Simulation summary

We ran GGA-PBE on the (100) surface of PdNiSi2 (Pmn21) (8.5 Å film) and found that its E_vac − E_F is 4.70 eV.